DFT results

Q: What does r²SCAN+rVV10 give for Y₂Ni₁₂P₇ (P6̄, No. 174)?
A: The E_f is -0.82 eV atom⁻¹.

Task: estimate the r²SCAN+rVV10 result for Tl₂ThF₆ (P6̄2m, No. 189).
Answer: E_f -3.38 eV atom⁻¹